Relaxed structures from a DFT study of the reaction Ga(CH3)2* + H* → GaCH3* + CH4(g) (elimination from an adsorbed fragment; the group's CH3 leaves with the other site's H, and its Ga atom bonds to that site) at neighbouring atoms of two dimers in one row (Si-Ga(CH3)2 and Si-H) on otherwise H-covered Si(001)-2×1

They can include metastable forms, forms that only their symmetry keeps from distorting, and reference structures, such as a clean host or a free molecule. Many lattices were held, and may come from another functional. Learned potentials proposed many of the starting structures, and made any amorphous part.

A slab (2 C, 1 Ga, 53 H and 112 Si atoms), relaxed in r2SCAN+rVV10 with the first 64 atoms held:
168
Lattice="15.3748 0 0 0 15.3748 0 0 0 27.5" pbc="T T F"
H 1.922 0.789 6
H 5.766 0.789 6
H 9.609 0.789 6
H 13.453 0.789 6
H 1.922 3.055 6
H 5.766 3.055 6
H 9.609 3.055 6
H 13.453 3.055 6
H 1.922 4.633 6
H 5.766 4.633 6
H 9.609 4.633 6
H 13.453 4.633 6
H 1.922 6.899 6
H 5.766 6.899 6
H 9.609 6.899 6
H 13.453 6.899 6
H 1.922 8.476 6
H 5.766 8.476 6
H 9.609 8.476 6
H 13.453 8.476 6
H 1.922 10.742 6
H 5.766 10.742 6
H 9.609 10.742 6
H 13.453 10.742 6
H 1.922 12.32 6
H 5.766 12.32 6
H 9.609 12.32 6
H 13.453 12.32 6
H 1.922 14.586 6
H 5.766 14.586 6
H 9.609 14.586 6
H 13.453 14.586 6
Si 1.922 1.922 6.968
Si 5.766 1.922 6.968
Si 9.609 1.922 6.968
Si 13.453 1.922 6.968
Si 1.922 5.766 6.968
Si 5.766 5.766 6.968
Si 9.609 5.766 6.968
Si 13.453 5.766 6.968
Si 1.922 9.609 6.968
Si 5.766 9.609 6.968
Si 9.609 9.609 6.968
Si 13.453 9.609 6.968
Si 1.922 13.453 6.968
Si 5.766 13.453 6.968
Si 9.609 13.453 6.968
Si 13.453 13.453 6.968
Si 0 1.922 8.327
Si 3.844 1.922 8.327
Si 7.687 1.922 8.327
Si 11.531 1.922 8.327
Si 0 5.766 8.327
Si 3.844 5.766 8.327
Si 7.687 5.766 8.327
Si 11.531 5.766 8.327
Si 0 9.609 8.327
Si 3.844 9.609 8.327
Si 7.687 9.609 8.327
Si 11.531 9.609 8.327
Si 0 13.453 8.327
Si 3.844 13.453 8.327
Si 7.687 13.453 8.327
Si 11.531 13.453 8.327
Si 3.876 0 9.682
Si 7.655 0 9.683
Si 11.563 0 9.683
Si 15.341 0 9.683
Si 3.878 3.844 9.683
Si 7.655 3.843 9.682
Si 11.565 3.843 9.681
Si 15.342 3.844 9.682
Si 3.876 7.687 9.682
Si 7.654 7.687 9.682
Si 11.562 7.687 9.682
Si 15.341 7.688 9.684
Si 3.877 11.531 9.682
Si 7.655 11.531 9.682
Si 11.565 11.532 9.68
Si 15.342 11.531 9.684
Si 1.922 0 10.955
Si 9.61 -0.001 10.956
Si 1.922 3.843 10.954
Si 9.611 3.843 10.952
Si 1.922 7.688 10.955
Si 9.609 7.688 10.955
Si 1.923 11.531 10.955
Si 9.612 11.533 10.951
Si 5.765 0 11.122
Si 13.452 0 11.123
Si 5.767 3.845 11.124
Si 13.453 3.844 11.123
Si 5.765 7.688 11.122
Si 13.451 7.687 11.123
Si 5.765 11.531 11.123
Si 13.452 11.53 11.123
Si 1.921 1.922 12.269
Si 9.61 1.922 12.267
Si 1.92 5.765 12.267
Si 9.609 5.764 12.265
Si 1.922 9.609 12.271
Si 9.607 9.613 12.263
Si 1.922 13.453 12.269
Si 9.609 13.452 12.268
Si 5.765 1.922 12.522
Si 13.451 1.922 12.524
Si 5.77 5.768 12.525
Si 13.449 5.765 12.524
Si 5.768 9.609 12.523
Si 13.448 9.608 12.525
Si 5.766 13.453 12.523
Si 13.452 13.452 12.524
Si 0.109 1.921 13.762
Si 3.734 1.921 13.761
Si 7.797 1.923 13.758
Si 11.42 1.922 13.764
Si 0.107 5.764 13.76
Si 3.735 5.764 13.758
Si 7.805 5.779 13.761
Si 11.416 5.764 13.762
Si 0.107 9.609 13.761
Si 3.737 9.609 13.765
Si 7.801 9.599 13.753
Si 11.414 9.606 13.762
Si 0.109 13.452 13.762
Si 3.734 13.452 13.762
Si 7.796 13.452 13.762
Si 11.42 13.451 13.763
Si 0.718 -0.001 14.979
Si 3.125 -0.001 14.979
Si 8.404 0.001 14.978
Si 10.811 -0.001 14.98
Si 0.717 3.843 14.979
Si 3.125 3.844 14.977
Si 8.399 3.847 14.973
Si 10.807 3.844 14.981
Si 0.715 7.686 14.978
Si 3.122 7.684 14.976
Si 8.379 7.699 15.019
Si 10.792 7.684 14.976
Si 0.718 11.53 14.98
Si 3.126 11.531 14.981
Si 8.4 11.524 14.972
Si 10.807 11.529 14.978
H 0.185 -0.001 16.374
H 3.659 0 16.374
H 7.869 0.002 16.372
H 11.344 0 16.374
H 0.185 3.844 16.374
H 3.66 3.846 16.372
H 7.859 3.836 16.366
H 11.338 3.847 16.377
H 0.184 7.685 16.373
H 3.65 7.674 16.373
H 11.346 7.685 16.364
H 0.185 11.53 16.374
H 3.658 11.533 16.376
H 7.868 11.523 16.368
H 11.338 11.529 16.374
H 5.656 9.434 16.927
Ga 7.494 7.647 17.249
C 6.17 8.993 17.784
H 8.887 5.624 18.071
H 6.697 9.799 18.307
C 8.149 6.296 18.512
H 5.43 8.577 18.472
H 7.31 5.7 18.885
H 8.601 6.797 19.374

A slab (2 C, 1 Ga, 53 H and 112 Si atoms), relaxed in r2SCAN+rVV10 with the first 64 atoms held:
168
Lattice="15.3748 0 0 0 15.3748 0 0 0 27.5" pbc="T T F"
H 1.922 0.789 6
H 5.766 0.789 6
H 9.609 0.789 6
H 13.453 0.789 6
H 1.922 3.055 6
H 5.766 3.055 6
H 9.609 3.055 6
H 13.453 3.055 6
H 1.922 4.633 6
H 5.766 4.633 6
H 9.609 4.633 6
H 13.453 4.633 6
H 1.922 6.899 6
H 5.766 6.899 6
H 9.609 6.899 6
H 13.453 6.899 6
H 1.922 8.476 6
H 5.766 8.476 6
H 9.609 8.476 6
H 13.453 8.476 6
H 1.922 10.742 6
H 5.766 10.742 6
H 9.609 10.742 6
H 13.453 10.742 6
H 1.922 12.32 6
H 5.766 12.32 6
H 9.609 12.32 6
H 13.453 12.32 6
H 1.922 14.586 6
H 5.766 14.586 6
H 9.609 14.586 6
H 13.453 14.586 6
Si 1.922 1.922 6.968
Si 5.766 1.922 6.968
Si 9.609 1.922 6.968
Si 13.453 1.922 6.968
Si 1.922 5.766 6.968
Si 5.766 5.766 6.968
Si 9.609 5.766 6.968
Si 13.453 5.766 6.968
Si 1.922 9.609 6.968
Si 5.766 9.609 6.968
Si 9.609 9.609 6.968
Si 13.453 9.609 6.968
Si 1.922 13.453 6.968
Si 5.766 13.453 6.968
Si 9.609 13.453 6.968
Si 13.453 13.453 6.968
Si 0 1.922 8.327
Si 3.844 1.922 8.327
Si 7.687 1.922 8.327
Si 11.531 1.922 8.327
Si 0 5.766 8.327
Si 3.844 5.766 8.327
Si 7.687 5.766 8.327
Si 11.531 5.766 8.327
Si 0 9.609 8.327
Si 3.844 9.609 8.327
Si 7.687 9.609 8.327
Si 11.531 9.609 8.327
Si 0 13.453 8.327
Si 3.844 13.453 8.327
Si 7.687 13.453 8.327
Si 11.531 13.453 8.327
Si 3.876 0 9.683
Si 7.655 0 9.683
Si 11.563 0 9.684
Si 15.342 0 9.683
Si 3.879 3.844 9.685
Si 7.654 3.844 9.684
Si 11.558 3.845 9.685
Si 15.341 3.843 9.68
Si 3.877 7.687 9.683
Si 7.655 7.688 9.683
Si 11.563 7.686 9.681
Si 15.342 7.688 9.682
Si 3.879 11.531 9.683
Si 7.655 11.531 9.682
Si 11.568 11.534 9.678
Si 15.345 11.531 9.682
Si 9.614 11.538 10.946
Si 1.922 -0.001 10.955
Si 9.609 0.001 10.958
Si 1.921 3.841 10.951
Si 9.603 3.85 10.964
Si 1.922 7.688 10.954
Si 9.609 7.686 10.955
Si 1.925 11.529 10.955
Si 5.766 0 11.123
Si 13.453 -0.001 11.123
Si 5.768 3.846 11.129
Si 13.451 3.841 11.119
Si 5.766 7.686 11.124
Si 13.453 7.687 11.12
Si 5.768 11.527 11.126
Si 13.455 11.533 11.118
Si 1.922 1.921 12.268
Si 9.608 1.924 12.27
Si 1.917 5.762 12.262
Si 9.594 5.773 12.284
Si 1.928 9.608 12.271
Si 9.622 9.616 12.251
Si 1.922 13.451 12.268
Si 9.609 13.452 12.271
Si 5.766 1.921 12.524
Si 13.452 1.921 12.523
Si 5.77 5.77 12.534
Si 13.448 5.761 12.516
Si 5.773 9.604 12.528
Si 13.455 9.612 12.515
Si 5.766 13.452 12.522
Si 13.453 13.452 12.524
Si 7.821 9.586 13.74
Si 0.109 1.92 13.761
Si 3.734 1.92 13.761
Si 7.796 1.922 13.765
Si 11.42 1.923 13.763
Si 0.103 5.76 13.754
Si 3.729 5.761 13.753
Si 7.791 5.786 13.798
Si 11.42 5.765 13.755
Si 0.109 9.61 13.754
Si 3.74 9.603 13.769
Si 11.426 9.609 13.751
Si 3.735 13.449 13.76
Si 0.11 13.45 13.762
Si 7.795 13.451 13.766
Si 11.422 13.451 13.764
Si 8.406 -0.001 14.983
Si 10.813 -0.001 14.979
Si 0.716 3.843 14.977
Si 3.124 3.843 14.977
Si 8.402 3.844 14.986
Si 10.811 3.847 14.978
Si 0.704 7.684 14.967
Si 3.106 7.676 14.97
Si 8.407 7.698 15.049
Si 10.813 7.689 14.961
Si 0.719 11.527 14.98
Si 3.126 11.528 14.98
Si 8.406 11.516 14.962
Si 10.814 11.525 14.977
Si 0.719 15.372 14.979
Si 3.126 15.371 14.978
H 11.384 7.689 16.342
H 7.879 0 16.38
H 11.347 0 16.373
H 0.182 3.844 16.371
H 3.66 3.85 16.37
H 7.879 3.827 16.385
H 11.347 3.845 16.371
H 0.176 7.686 16.363
H 3.604 7.652 16.373
H 0.186 11.525 16.374
H 3.659 11.535 16.376
H 7.868 11.488 16.362
H 11.343 11.525 16.373
H 0.186 15.372 16.373
H 3.661 15.372 16.372
H 5.345 9.297 17.066
Ga 7.778 8.519 17.223
C 5.92 8.73 17.805
H 10.045 9.64 17.754
H 5.436 7.756 17.911
C 9.27 9.14 18.339
H 9.74 8.276 18.821
H 5.875 9.255 18.761
H 8.915 9.819 19.118

A slab (2 C, 1 Ga, 53 H and 112 Si atoms), relaxed in r2SCAN+rVV10 with the first 64 atoms held:
168
Lattice="15.3748 0 0 0 15.3748 0 0 0 27.5" pbc="T T F"
H 1.922 0.789 6
H 5.766 0.789 6
H 9.609 0.789 6
H 13.453 0.789 6
H 1.922 3.055 6
H 5.766 3.055 6
H 9.609 3.055 6
H 13.453 3.055 6
H 1.922 4.633 6
H 5.766 4.633 6
H 9.609 4.633 6
H 13.453 4.633 6
H 1.922 6.899 6
H 5.766 6.899 6
H 9.609 6.899 6
H 13.453 6.899 6
H 1.922 8.476 6
H 5.766 8.476 6
H 9.609 8.476 6
H 13.453 8.476 6
H 1.922 10.742 6
H 5.766 10.742 6
H 9.609 10.742 6
H 13.453 10.742 6
H 1.922 12.32 6
H 5.766 12.32 6
H 9.609 12.32 6
H 13.453 12.32 6
H 1.922 14.586 6
H 5.766 14.586 6
H 9.609 14.586 6
H 13.453 14.586 6
Si 1.922 1.922 6.968
Si 5.766 1.922 6.968
Si 9.609 1.922 6.968
Si 13.453 1.922 6.968
Si 1.922 5.766 6.968
Si 5.766 5.766 6.968
Si 9.609 5.766 6.968
Si 13.453 5.766 6.968
Si 1.922 9.609 6.968
Si 5.766 9.609 6.968
Si 9.609 9.609 6.968
Si 13.453 9.609 6.968
Si 1.922 13.453 6.968
Si 5.766 13.453 6.968
Si 9.609 13.453 6.968
Si 13.453 13.453 6.968
Si 0 1.922 8.327
Si 3.844 1.922 8.327
Si 7.687 1.922 8.327
Si 11.531 1.922 8.327
Si 0 5.766 8.327
Si 3.844 5.766 8.327
Si 7.687 5.766 8.327
Si 11.531 5.766 8.327
Si 0 9.609 8.327
Si 3.844 9.609 8.327
Si 7.687 9.609 8.327
Si 11.531 9.609 8.327
Si 0 13.453 8.327
Si 3.844 13.453 8.327
Si 7.687 13.453 8.327
Si 11.531 13.453 8.327
Si 7.654 -0.002 9.689
Si 15.336 0 9.684
Si 3.879 3.846 9.689
Si 7.654 3.845 9.689
Si 11.548 3.849 9.695
Si 15.336 3.844 9.684
Si 3.875 7.682 9.676
Si 7.657 7.684 9.677
Si 11.579 7.676 9.669
Si 15.348 7.686 9.68
Si 3.874 11.536 9.676
Si 7.656 11.534 9.677
Si 11.578 11.542 9.669
Si 15.347 11.532 9.681
Si 3.879 15.372 9.689
Si 11.548 15.37 9.694
Si 9.626 7.657 10.924
Si 9.624 11.561 10.925
Si 1.918 0.001 10.953
Si 1.918 3.842 10.953
Si 9.593 3.857 10.987
Si 1.926 7.687 10.955
Si 1.925 11.531 10.955
Si 9.594 15.36 10.986
Si 13.444 -0.001 11.127
Si 13.444 3.845 11.128
Si 5.771 3.85 11.138
Si 5.761 7.675 11.108
Si 13.46 7.681 11.116
Si 5.76 11.545 11.108
Si 13.459 11.537 11.117
Si 5.77 15.369 11.138
Si 9.692 9.609 12.155
Si 1.917 1.922 12.269
Si 9.598 1.921 12.282
Si 1.915 5.764 12.266
Si 9.577 5.788 12.317
Si 1.94 9.609 12.27
Si 9.576 13.43 12.318
Si 1.914 13.454 12.267
Si 5.765 1.922 12.531
Si 13.443 1.921 12.528
Si 5.774 5.778 12.548
Si 13.441 5.768 12.529
Si 5.76 9.61 12.467
Si 13.476 9.608 12.5
Si 5.773 13.442 12.548
Si 13.44 13.451 12.53
Si 7.857 9.609 13.54
Si 11.443 9.608 13.71
Si 0.103 1.921 13.762
Si 3.729 1.922 13.763
Si 7.79 1.922 13.778
Si 11.412 1.922 13.773
Si 0.103 5.766 13.761
Si 3.728 5.763 13.756
Si 11.408 5.779 13.781
Si 0.121 9.609 13.752
Si 3.756 9.61 13.765
Si 11.408 13.441 13.782
Si 0.102 13.452 13.762
Si 3.727 13.455 13.756
Si 7.775 5.824 13.858
Si 7.775 13.394 13.859
Si 0.713 -0.001 14.979
Si 3.12 -0.001 14.979
Si 0.713 3.844 14.979
Si 3.12 3.844 14.979
Si 10.805 3.849 14.991
Si 8.395 3.851 15.005
Si 0.718 7.689 14.974
Si 3.125 7.684 14.974
Si 10.801 7.73 14.96
Si 8.399 7.833 15.009
Si 8.4 11.385 15.008
Si 0.717 11.529 14.975
Si 3.124 11.535 14.974
Si 10.803 11.488 14.958
Si 8.393 15.369 15.006
Si 10.803 15.371 14.991
H 11.36 7.764 16.345
H 11.363 11.448 16.343
H 0.18 -0.001 16.374
H 7.885 0.036 16.41
H 11.341 0.001 16.385
H 0.18 3.845 16.374
H 3.654 3.848 16.373
H 7.882 3.811 16.407
H 11.342 3.843 16.384
H 0.187 7.697 16.37
H 3.651 7.67 16.372
H 0.186 11.52 16.37
H 3.65 11.55 16.372
H 3.655 15.371 16.373
Ga 7.538 9.608 16.487
H 5.072 9.622 17.072
C 5.981 9.604 17.68
H 9.563 10.258 18.17
H 5.969 8.699 18.292
H 5.986 10.487 18.321
H 8.838 8.744 18.819
H 10.583 9.037 18.948
C 9.602 9.51 18.966
H 9.437 10 19.924

A slab (1 C, 1 Ga, 49 H and 112 Si atoms), relaxed in r2SCAN+rVV10 with the first 64 atoms held:
163
Lattice="15.3748 0 0 0 15.3748 0 0 0 27.5" pbc="T T F"
H 1.922 0.789 6
H 5.766 0.789 6
H 9.609 0.789 6
H 13.453 0.789 6
H 1.922 3.055 6
H 5.766 3.055 6
H 9.609 3.055 6
H 13.453 3.055 6
H 1.922 4.633 6
H 5.766 4.633 6
H 9.609 4.633 6
H 13.453 4.633 6
H 1.922 6.899 6
H 5.766 6.899 6
H 9.609 6.899 6
H 13.453 6.899 6
H 1.922 8.476 6
H 5.766 8.476 6
H 9.609 8.476 6
H 13.453 8.476 6
H 1.922 10.742 6
H 5.766 10.742 6
H 9.609 10.742 6
H 13.453 10.742 6
H 1.922 12.32 6
H 5.766 12.32 6
H 9.609 12.32 6
H 13.453 12.32 6
H 1.922 14.586 6
H 5.766 14.586 6
H 9.609 14.586 6
H 13.453 14.586 6
Si 1.922 1.922 6.968
Si 5.766 1.922 6.968
Si 9.609 1.922 6.968
Si 13.453 1.922 6.968
Si 1.922 5.766 6.968
Si 5.766 5.766 6.968
Si 9.609 5.766 6.968
Si 13.453 5.766 6.968
Si 1.922 9.609 6.968
Si 5.766 9.609 6.968
Si 9.609 9.609 6.968
Si 13.453 9.609 6.968
Si 1.922 13.453 6.968
Si 5.766 13.453 6.968
Si 9.609 13.453 6.968
Si 13.453 13.453 6.968
Si 0 1.922 8.327
Si 3.844 1.922 8.327
Si 7.687 1.922 8.327
Si 11.531 1.922 8.327
Si 0 5.766 8.327
Si 3.844 5.766 8.327
Si 7.687 5.766 8.327
Si 11.531 5.766 8.327
Si 0 9.609 8.327
Si 3.844 9.609 8.327
Si 7.687 9.609 8.327
Si 11.531 9.609 8.327
Si 0 13.453 8.327
Si 3.844 13.453 8.327
Si 7.687 13.453 8.327
Si 11.531 13.453 8.327
Si 15.337 0 9.684
Si 3.881 3.846 9.689
Si 7.655 3.845 9.689
Si 11.55 3.848 9.695
Si 15.338 3.844 9.684
Si 3.875 7.682 9.676
Si 7.656 7.685 9.677
Si 11.578 7.677 9.67
Si 15.348 7.686 9.68
Si 3.875 11.536 9.676
Si 7.656 11.534 9.677
Si 11.578 11.541 9.669
Si 15.348 11.533 9.68
Si 3.88 15.372 9.69
Si 7.654 15.373 9.689
Si 11.549 15.37 9.695
Si 9.624 7.657 10.926
Si 9.624 11.561 10.926
Si 1.919 0.001 10.953
Si 1.92 3.843 10.953
Si 9.594 3.856 10.985
Si 1.926 7.687 10.955
Si 1.926 11.531 10.955
Si 9.594 15.361 10.986
Si 13.445 -0.001 11.126
Si 5.772 3.85 11.139
Si 13.446 3.844 11.126
Si 5.761 7.674 11.111
Si 13.461 7.68 11.115
Si 5.761 11.543 11.111
Si 13.46 11.538 11.114
Si 5.772 15.368 11.14
Si 9.692 9.609 12.159
Si 1.918 1.922 12.269
Si 9.6 1.921 12.284
Si 1.915 5.764 12.267
Si 9.579 5.786 12.315
Si 1.94 9.609 12.27
Si 9.578 13.43 12.316
Si 1.915 13.454 12.267
Si 5.766 1.922 12.533
Si 13.444 1.921 12.528
Si 13.442 5.767 12.528
Si 5.759 9.609 12.472
Si 13.479 9.61 12.497
Si 13.442 13.451 12.528
Si 5.776 5.776 12.551
Si 5.775 13.44 12.551
Si 7.855 9.609 13.548
Si 11.448 9.609 13.707
Si 0.104 1.921 13.761
Si 3.729 1.921 13.763
Si 7.792 1.92 13.78
Si 11.414 1.921 13.773
Si 0.103 5.765 13.762
Si 3.728 5.763 13.757
Si 11.41 5.774 13.779
Si 0.121 9.609 13.752
Si 3.755 9.609 13.769
Si 11.41 13.442 13.779
Si 0.103 13.453 13.761
Si 3.728 13.455 13.757
Si 7.779 5.82 13.858
Si 7.779 13.393 13.86
Si 0.713 -0.001 14.979
Si 3.12 -0.001 14.979
Si 0.713 3.843 14.979
Si 3.121 3.844 14.98
Si 8.397 3.847 15.007
Si 10.807 3.846 14.992
Si 0.716 7.688 14.974
Si 3.123 7.682 14.976
Si 10.813 7.729 14.955
Si 8.412 7.825 15.007
Si 8.411 11.389 15.012
Si 0.715 11.529 14.975
Si 3.122 11.536 14.975
Si 10.813 11.488 14.957
Si 8.397 15.367 15.007
Si 10.807 15.37 14.992
H 11.372 7.764 16.339
H 11.375 11.452 16.34
H 0.179 -0.001 16.373
H 7.884 0.03 16.409
H 11.346 0 16.384
H 0.179 3.844 16.373
H 3.656 3.847 16.374
H 7.885 3.809 16.409
H 11.346 3.843 16.384
H 0.184 7.696 16.369
H 3.646 7.666 16.374
H 0.184 11.521 16.369
H 3.645 11.555 16.373
H 3.654 15.371 16.374
Ga 7.531 9.602 16.463
H 5.047 9.629 17.006
C 5.948 9.61 17.625
H 5.925 8.711 18.244
H 5.95 10.499 18.259
